## BaMg2S3 (Immm)
GLLB-SC results
calculated E_gap: 4.07 eV

## Lu2Cu2S2TeSe (Cm)
hybrid DFT (HSE06) results
calculated smallest valence-to-conduction band gap at the same k-point: 1.877 eV